First-principles data

When gaseous Rh(C2H4)(CO) (name: carbonyl(ethylene)rhodium) is calculated with ωB97M-V//ωB97X-D3(BJ) (remark: not checked against measurements; unsure, as CCSD(T) disagrees), the vertical electron affinity is 1.17 eV and the EA_ad is 1.37 eV.